Calculated properties

gaseous Cu(hfac)2 (name: bis(hexafluoroacetylacetonato)copper) was studied in B2GP-PLYP-D3(BJ)//ωB97X-D3(BJ) (remark: not checked against measurements; a ground state's spin is unsure), where its first adiabatic ionization energy equals 9.68 eV. Within LC-ωPBE-D3(BJ)/SMD//B3LYP-D4, the aqueous oxidation of the Si-H bond of SiH(NH2)2-H (a cluster model of hydrogen-rich nitride or polysilazane) by peracetic acid (3 further explicit waters, etchant at 1 mol/L, multistep oxidation) (remark: this method missed its lab check; the change with temperature is unreliable; probably overstates the barrier, as another protonated group would leave first) is found to have a log10 of the pseudo-first-order Eyring rate constant per bond in s⁻¹ at 80 °C and 1 mol/L etchant of 1.6. One N2 molecule in amorphous-phase GeO2 (at one cell's lowest site, centred 2.89 Å from the nearest atom of the undisturbed glass, closest contact N to O 2.94 Å) was studied in r2SCAN+rVV10 (remark: not checked against measurements; a learned potential made the glass), where its incorporation energy relative to the isolated gas species (negative if bound) equals -0.26 eV and its zero-point energy (ZPE) contribution to the energy of solution equals 0.03 eV. the elementary step MoBr4(ads) + Si(ads) → MoBr3(ads) + SiBr(ads) on Si-terminated Mo3Si(110) at a precoverage of 8.9 Si nm⁻² (1.35 nm² cell) was studied in harmonic transition-state theory on RPBE//rev-vdW-DF2 (remark: an adsorbed state may be short-lived; only an estimate, as no saddle converged; may be too fast, as any rise to the separated fragments isn't counted), where its log10 of the site-normalized forward rate constant in s⁻¹ at unit coverages, 200 °C equals 4.4, its log10 of the site-normalized forward rate constant in s⁻¹ at unit coverages, 300 °C equals 5.9 and its log10 of the site-normalized forward rate constant in s⁻¹ at unit coverages, 400 °C equals 6.9. Within rev-vdW-DF2, the reaction Si2H6* → 2 SiH3* on Co/Si-terminated CoSi(100) precovered with 13.7 Si per nm² (1.17 nm² cell) (remark: this method missed its lab check on clean surfaces' barriers; it binds differently on the clean surface) is found to have a ΔΔE_TS (covered − clean, each vs. gas phase) of 2.29 eV. the gas-phase protolysis Al(CH3)2Cl + CH3C(O)OH → Al(CH3C(O)O)(CH3)Cl + CH4 was studied in ωB97X-D3(BJ), where its 298 K reaction entropy at 1 bar equals -49.8 J/(mol K) and its ZPE correction to ΔH_rxn equals 0.8 kJ/mol. An O atom (bonded to 4 Zn; 2.64 Å from the defect) at interstitial H (charge -1; as H on metal; nearest metals Zn at 1.7 Å, Ga at 1.7 Å, Zn at 2.5 Å, Zn at 2.9 Å and Zn at 3.1 Å) in In-Ga-Zn oxide (amorphous, 1:3:6 metal atomic ratio) was studied in LAK on r2SCAN geometries (remark: such values missed their lab check; a learned potential made the glass; usually not the lowest form at this charge), where its NQCC C_Q for ¹⁷O equals 1.08 MHz. The reaction O-H* + O-Ti(OiPr)3* → (O)2Ti(OiPr)2* + iPrOH (later ligand exchange; following O-H* + Ti(OiPr)4 → O-Ti(OiPr)3* + iPrOH; the grafted Ti is bonded to two O and one OH of the surface) on amorphous Ta2O5 with 4.7 OH per nm² (1.27 nm² cell) was studied in transition-state theory on rev-vdW-DF2//r2SCAN+rVV10 (remark: r2SCAN+rVV10 missed its lab check on barriers; one patch of a glass that a learned potential made; the products lie above the transition state), where its log₁₀ of the first-order rate constant for crossing the barrier from the start of the path, in s⁻¹, at 100 °C equals 11.6, its log₁₀ of the first-order rate constant for crossing the barrier from the start of the path, in s⁻¹, at 200 °C equals 11.8, its log₁₀ of the first-order rate constant for crossing the barrier from the start of the path, in s⁻¹, at 300 °C equals 11.9 and its log₁₀ of the first-order rate constant for crossing the barrier from the start of the path, in s⁻¹, at 400 °C equals 12.0. (Sc, W) co-doped monoclinic HfO2 (P21/c) with 12.5% Sc and 6.25% W on the cation sites (stress-free, one quasi-random Hf26Sc4W2O64 cell) was studied in DFT-r2SCAN (remark: not checked against measurements), where its pseudocubic short-axis length equals 5.097 Å, its intermediate pseudo-cubic cell parameter equals 5.165 Å and its longest edge of the pseudocubic cell equals 5.278 Å. Si on Al's site in α-Al2O3 (space group R-3c) (net spin 1 μB at charge 0 and 0 μB at charge -1, in a metastable form at charge -1) was studied in DFT-r2SCAN (remark: one charge is never the lowest (negative U); such energies were too low in their lab check), where its E_abs for electron photoemission to the conduction band from q = -1 (vertical) equals 2.72 eV and its vertical emission energy for radiative capture of a hole by the defect in charge state -1 equals 4.43 eV. Within DFT-r2SCAN, Mg on Al's site at the P core of the 30° Shockley partial in AlP (space group F-43m) (Burgers vector 1/6⟨112⟩, line along ⟨110⟩, glide plane (111), core structure: glide set, with its core atoms paired along the line, one defect per 15.5 Å of line) (remark: not checked against measurements) is found to have a bulk defect level (0/-1) above Ev of 0.12 eV. Within r2SCAN+rVV10, the reaction Si-H* + FeCp2 → Si-Fe(C5H5)* + CpH (ligand exchange on a hydrogen-ended surface) on H-covered Si(100)-(2×1) at 1 ML (one H per dimer atom) (1.18 nm² cell) is found to have a difference in zero-point energy between the transition state and the adsorbed state of -0.06 eV, a zero-point correction to ETS, with the separated reactants as the zero of energy of -0.05 eV and a zero-point vibrational contribution to ΔE_ads in the pre-reaction state of 0.01 eV. the transition state of the gas-phase reaction Hf(CH3)2Cp2 + Si(CH3)(OSiH3)3 → Hf(CH3)3Cp + Si(OSiH3)3(cyclo[CHCHCHCHCH]) (singlet path; second reactant: a molecular model of a methyl; surface modeled: a low-k organosilicate) was studied in ωB97X-D3(BJ), where its breaking Hf–C bond length equals 3.47 Å, its Mayer bond order (MBO) of the Hf–C bond being broken equals 0.15, its breaking Si–C bond length equals 2.51 Å, its Mayer bond order (MBO) of the Si–C bond being broken equals 0.40, its forming Hf–C bond length equals 2.33 Å and its forming-bond Hf-C Mayer BO equals 0.75. The band of the O-H stretch of hydrogen-bonded OH bonded to Si (the highest in wavenumber of 3 such; one mode per cell) at the reacting site after the step O-H* + Hf(NMe2)4 → O-Hf(NMe2)3* + HNMe2 on 4H-SiC(0001), with one OH on each top Si atom (1.0 nm² cell) was studied in r2SCAN+rVV10 (remark: an idealized termination; the product may have lower forms; rough for a hydrogen-bonded group), where its 0→1 transition wavenumber (Morse oscillator estimate) equals 3441 1/cm. Within rev-vdW-DF2, gaseous Fe(C12H13)(C5H5) (C12H13 has SMILES C1=CC(CCc2ccc[cH-]2)=CC1) (from the crystal with space group P21/c, 4 formula units per primitive cell, an ordered model of a disordered crystal) is found to have a total dipole moment μ_tot of 0.48 D and an average length of the Fe–C bonds of 2.033 Å. Within DFT-r2SCAN, the 14 O atoms (those within 4 Å of the defect) at an O vacancy holding one H (charge -1; as H on metal; the missing O was bonded to 1 In and 2 Ga; nearest metals Ga at 1.7 Å, Ga at 1.9 Å, In at 1.9 Å, In at 3.2 Å and In at 3.3 Å) in amorphous In-Ga-O with In:Ga = 2:1 (remark: not checked against measurements; a learned potential made the glass; it may ionize in a larger cell; metals trap two of the electrons, and in HSE06 such forms are almost never as stable as charge +1; without the cell's charged background, about 0.2 eV higher per unit of positive charge) is found to have an average initial-state O 1s core-level binding energy shift relative to the same atoms in the defect-free structure of -0.06 eV. Within PBEsol at r2SCAN's lattice, the iron-magnesium pair (Fe_Ga–Mg_Ga) in wurtzite GaN (charge -1, Cs symmetry) is found to have an average Mg–N bond length over 4 bonds to the defect Mg of 2.042 Å. H2* → 2 H* on I-precovered Ir(111) (5.8 I/nm²) (1.03 nm² cell) was studied in optB88-vdW//rev-vdW-DF2 (remark: the same calculation in rev-vdW-DF2 missed its lab check on clean surfaces' barriers; an adsorbed state may be short-lived; only a state on top of the layer, and a chemisorbed one may have been missed; no saddle, as the path falls straight to the products), where its Ea along the proposed path (from the adsorbed reactant) equals 0.06 eV. α-In2Se3-type monolayer In2S2Se (S-In-S-In-Se, bottom to top) (the polar form is the one with its fourfold metal below, in a form that is polar, but stacked as AbBaC, on its own relaxed lattice) was studied in DFT-r2SCAN (remark: not checked against measurements), where its energy difference ΔE with respect to the polar phase equals 4.83 meV per 5-atom cell. a regular Ga-O bond near the interface of Al2O3 on GaN(0001) (0.1 Å into the amorphous Al2O3 from interface 1, the Ga face, (0001), of GaN against Al2O3, total charge 0, reaction: among the atoms of Ga-O + HF, a step that breaks Ga-O, Al-F, O-H and Al-F and forms Ga-F, O-H, O-Al and O-Al) was studied in r2SCAN + harmonic transition-state theory (remark: one path at one site in one model; a more direct path may be much lower; only H's modes are counted; no tunnelling; not checked against measurements), where its H/D KIE for the forward step at 125 °C equals 1.9, its H/D KIE for the forward step at 400 °C equals 1.6, its H/D KIE for the reverse step at 125 °C equals 1.8 and its H/D KIE for the reverse step at 400 °C equals 1.5. CH3CH2CH3 adsorbed on Si/Ti-terminated Ti5Si3(0001) was studied in detailed balance with unit sticking on optB88-vdW//rev-vdW-DF2 (remark: the same calculation in rev-vdW-DF2 missed its lab check on binding energies; the program warned about an electronic state), where its desorption rate constant at 200 °C, log10(k/s⁻¹) equals 11.4, its desorption rate constant at 300 °C, log10(k/s⁻¹) equals 12.2 and its desorption rate constant at 400 °C, log10(k/s⁻¹) equals 12.7. Within r2SCAN molecular dynamics, the recoil ejection of AlF from the surface of clean Al(110) + 13.3 F/nm² (kick along the outward normal to the group AlF as a whole with ligands that it shared with its neighbours, which has 1 Al-Al, 5 Al-F and 1 F-Al bonds to the surface and whose Al lies 2.37 Å below the highest atom, 0.90 nm² cell at 0 K, one trajectory after a recoil of 12.36 eV) is found to have a magnetic moment summed over the atomic spheres of the AlF at 103 fs of 0.00 Bohr magnetons and a magnetic moment summed over the atomic spheres of the AlF at 129.15 fs of 0.00 Bohr magnetons. Iron on the yttrium site (Fe_Y) in cubic Y2O3 (space group #206) (charge -2, spin 3/2, on the Y site with 6 O at a mean 2.28 Å, about C1 symmetry, nucleus: Fe with 3 O at 1.96 to 2.14 Å, part of the defect and with the most spin) was studied in r2SCAN on HSE06 geometries (remark: transition-metal guests' couplings missed their lab check; the orbital term is left out, and may be large), where its ⁵⁷Fe isotropic HFC constant equals -28.6 MHz and its iron-57 axial hyperfine constant (A∥ − A_iso)/2 equals 5.15 MHz. An F atom (bonded to Ti of the surface) of reacted SiMe3F (split into C3H9Si (on Si and Ti) and F (on Ti)) on clean C54 TiSi2(001) surface (coverage 0.64 per nm²) was studied in PBEsol ΔSCF on r2SCAN+rVV10 geometries (remark: its lab check passed, but had no case like this; the thin slab distorts; the surface is metastable, as it has a lower form; other products may be lower), where its F 1s core-level binding energy (CLBE, Fermi-level reference, aligned to one measured peak) equals 683.88 eV.